β-phase Ga2O3 (010) facet with a hydroxyl layer of 5.8 terminally bound and 5.8 bridge-bonded OH per nm², surface Ga atom (bonded to 3 O, and to 2 F of the adsorbate; 1.5 Å below the adsorbate-free surface's top heavy atom) beside reacted MoF6 (split into F5MoO (with O from the slab, on Ga) and F (on Ga)), surface coverage 0.73 nm⁻²
functional: HSE06 ΔSCF on r²SCAN+rVV10 geometries
remark: its lab check passed, but had no case like this; other products may be lower
E_B(Ga 2p3/2) − E_B(substrate Ga 2p3/2): 0.43 eV